Simulation summary

| Crystal | Symmetry | Case | Theory | Remark | Result |
|---|---|---|---|---|---|
| gas-phase reaction ZnH(vinyl) → ZnH2 + C2H2 | - | - | ωB97M-V//PBE0-D3(BJ) | not checked against measurements | reaction enthalpy at 298 K 160.8 kJ mol⁻¹; reaction Gibbs free energy at 298 K and 1 bar 127 kJ mol⁻¹; reaction Gibbs free energy at 500 K and 1 bar 103 kJ mol⁻¹; reaction Gibbs free energy at 700 K and 1 bar 79 kJ mol⁻¹ |
| Ru3LaSi2 | P6/mmm | after r2SCAN structural relaxation | HSE06 + Boltzmann transport with a constant relaxation time | the same calculation in r2SCAN missed its lab check on Hall coefficients for a constant mean free path; the mean Hall coefficient's sign depends on the scattering that is assumed; so anisotropic that a polycrystal's value can lie far from the mean | weak-field ordinary Hall coefficient at 295 K with the magnetic field along the a axis 5.78 ×10⁻¹⁰ m³/C; ordinary Hall coefficient R0 in the low-field limit (T = 295 K, H ∥ c, negative for electrons) -28.6 ×10⁻¹⁰ m³/C; orientationally averaged weak-field ordinary Hall coefficient at 295 K -5.67 ×10⁻¹⁰ m³/C |
| the gas-phase reaction TiF3Cl → TiF3 + Cl | - | - | a collision-limit estimate on PBE0-D3(BJ) | not checked against measurements | upper limit of log10 k∞ (k∞ in s⁻¹) at 200 °C -26.2; upper limit of log10 k∞ (k∞ in s⁻¹) at 300 °C -18.7; upper limit of log10 k∞ (k∞ in s⁻¹) at 400 °C -13.5 |
| hydrogenated amorphous carbon (a-C:H, 36 at.% H, C96H54 cell) | - | reaction C=C + H2O → C(OH)-CH of one molecule with one C=C bond, at one 1.35 Å bond picked for a low transition state, with the attacked C bonded to 3 C, and the double bond's other C to 3 C at angles of 109° and 115° to the bond | r2SCAN+rVV10 | not checked against measurements; the glass is a bond-switching model | relative energy ΔE of the reactant complex (free gas + empty glass = 0) -0.23 eV |
| amorphous mixed oxide of indium, gallium and zinc in the atomic proportions 2:1:2 | - | O atom (bonded to 1 In and 3 Zn; 3.12 Å from the defect) at an O vacancy holding one H (charge +1; as H on metal; the missing O was bonded to 1 In, 1 Ga and 2 Zn; nearest metals Zn at 2.0 Å, Zn at 2.0 Å, Ga at 2.2 Å, In at 2.9 Å and Zn at 3.1 Å) | DFT (r2SCAN) | such values missed their lab check; a learned potential made the glass; includes a lasting rearrangement of the glass | NQCC C_Q for ¹⁷O -1.41 MHz; ηQ 0.55 |
| wurtzite GaN co-doped with Ca (25% of cation sites) and Ti (25% of cation sites) | - | stress-free, Ga24Ca12Ti12N48 SQS supercell, one configuration | r2SCAN+rVV10 | this method missed its lab check | ε∞ (E ⊥ c) 6.10; high-frequency dielectric constant parallel to the c axis 6.15 |
| TaNF4(a) → TaF4(a) + N(a) step on an ε-TaN(10-11) slab terminated by N | - | - | RPBE//rev-vdW-DF2 | this method puts whole depositions too far uphill | reaction energy with each species adsorbed separately 0.50 eV |
| hydroxylated α-Al2O3(0001) (15.3 bridging OH/nm²) | - | Ti atom (in Cl3Ti; bonded to 3 Cl, and to 3 O of the surface) of the adsorbed product of the step O-H* + TiCl4 → O-TiCl3* + HCl, coverage 0.73 × 10¹⁴ cm⁻² | r2SCAN ΔSCF on r2SCAN+rVV10 geometries | its lab check passed, but had no case like this; its calibration, in a metal, may not carry over; the product may have lower forms; less sure, as electrons probably drifted into a level that the hole pulls down; less sure for a transition metal in a compound | Ti 2p3/2 binding energy (referenced to the vacuum level of the adsorbate-free surface, calibrated to one measured line) 462.00 eV |